Q: What does DFT (LDA) give for a nanosheet of TiSn2S6 [C2/m, No. 12] (1 ML)?
A: The hole mass (harmonic mean over directions) is 0.271 m_e.

Task: estimate the r²SCAN+D3(BJ)-ATM result for substitutional Al on the Zn site (Al(Zn)) (site 1 of 2) in MgZnTe2 [R3m, No. 160] (1 in every 8 substituted) (remark: doubtful: it includes the strain energy of another functional's geometry).
Answer: substitution energy 1.37 eV

Task: estimate the WC result for Li2BaGa2(1 0 0) [I4/mmm, No. 139] (t_film = 4.9 Å) (remark: doubtful: it includes the strain energy of another functional's geometry).
Answer: surface energy 0.63 J/m²

Q: What does PBE+D3(BJ) give for a nanosheet of TiSbSe2Te2 [Pm, No. 6] (1 ML)?
A: The mean distance to the nearest neighbour is 2.662 Å, the height between the outermost atoms is 3.466 Å, the lattice constant a is 3.693 Å and the lattice constant b is 6.903 Å.

Task: estimate the revPBE result for the (001) surface of ε-Ti2N [P42/mnm] (4.5 Å film).
Answer: surface energy 2.57 J/m²

Task: estimate the PET-OMat-S (machine-learned potential) result for Ni3Al4 [R-3m].
Answer: elastic constant C44 48.25 GPa and Poisson's ratio (Hill average) 0.330

Q: What does DFT-PBE give for Br substituting for Te (site 3 of 3) in Rb2TeS [P3] (1 in 9)?
A: The substitution energy is -1.31 eV.

Q: What does DFT-PBEsol give for a neutral Al vacancy (12-fold site) in LuThAl6 [P-6m2] (24-atom cell)?
A: The density of states within about 0.4 eV of the Fermi level is 0.397 states/eV per atom.

Task: estimate the DFT-PBE result for TiPtSi2(1 0 0) [Pmn2_1, No. 31] (t_film = 3.6 Å) (remark: doubtful: the gap is so narrow that the bands may be crossed or inverted).
Answer: calculated band gap 0.05 eV

Q: What does DFT-PBE give for the neutral O vacancy (V(O)) (site 4 of 4) in Ca3ZnCu2O6 [P2/m, No. 10] (24-atom supercell)?
A: The mean outward shift of the defect site's first shell of neighbours is -0.128 Å and the largest shift of a host atom is 0.186 Å.

Q: What does EAM (force field) give for FeCo3PdNi3 [P-4m2, No. 115]?
A: The volume is 11.7 Å³ per atom.

Q: What does r²SCAN+rVV10 give for Cd substituting for Al in AlIn3N4 [P-43m] (1 in 4)?
A: The substitution energy is 5.19 eV.

Task: estimate the LDA (VWN) result for HfNbSe4 [P2/m, No. 10].
Answer: density of states within about 0.2 eV of the Fermi level 0.434 states/eV per atom

Q: What does HSE06@PBE give for SiGe [Pmma, No. 51]?
A: The calculated smallest direct gap is 1.180 eV.

Task: estimate the PET-OMat-S (machine-learned potential) result for substitutional Mo on the Ti site (Mo(Ti)) in TiAu4 [C2/m, No. 12] (1 in every 6 substituted).
Answer: substitution energy 2.73 eV

Q: What does DFT-PBE give for Sc6Ga2BAl3N12 [P31m, No. 157] (remark: doubtful: it includes the strain energy of another functional's geometry)?
A: The energy of formation is -1.25 eV per atom.